At the DFT-PBEsol level, FePt$_{2}$Ni (P4/mmm, No. 123) (+6.75% [110]/[001] shear strain) shows a calculated bandgap energy of 0.0 eV. At the N12 level, MnGe$_{4}$Te$_{5}$ (I4, No. 79) (remark: not the ground state; doubtful: so small a gap may close between the k-points) shows a calculated bandgap energy of 0.1 eV. At the DFT-HSE06 level, monoclinic Ag2ZnSnSTe3 (Cm) (biaxially strained by +2% in the (001) plane, cell otherwise fixed) shows a calculated bandgap energy of 0.4 eV. According to DFT-PBEsol, Sc4ZrO (C2/c) (+4.5% uniaxial strain along [100], other dimensions held) has a calculated bandgap energy of 0.0 eV.